Simulation summary

CsPbI2Br in Pmmm (started as Pmmm) was studied in PBEsol, where its heat of formation equals -1.23 eV atom⁻¹. Within PBE, Ga2Al3N4As in R3m is found to have a heat of formation of -0.77 eV atom⁻¹.